Task: estimate the HSE06 hybrid DFT result for AgBSe$_2$ in I-42d, no. 122.
Answer: theoretical band gap 2.65 eV